We ran DFT-r2SCAN on Sn₅Y₂ [Pmmn] and found that its Y-projected ⟨ω_ph⟩ is 132 cm⁻¹ and its Sn-projected ⟨ω_ph⟩ is 102 cm⁻¹.
We ran r2SCAN and r2SCAN+rVV10 on Cd₂Ge₂As₃P [C2] and found that its high-frequency dielectric constant is 13.2, its ionic permittivity is 2.32, its optical index n is 3.64, its optical birefringence is 0.104, its sub-bandgap reflectance is 0.324 and its α_el is 37.1 Å³ per formula unit.